Al$_3$PAs$_2$ (Cmc2$_1$) | PBEsol | mean atomic volume: 22.0 A^3/atom
Ge3N4 (I-43d) | PBE | mean atomic volume: 11.7 A^3/atom